Simulation summary

NbS2F2 (P-1), sheet, 1 layer by r2SCAN+D3(BJ) => ionization energy 5.72 eV